DFT results

compound & space group & case & functional & N-Ge bond distance at the defect site [Å] \\
\hline
cubic Y2O3 & Ia-3 & Ge on Y's site next to N on O's site, charge +1, C1 symmetry & HSE06 at r2SCAN's lattice & 1.864 \\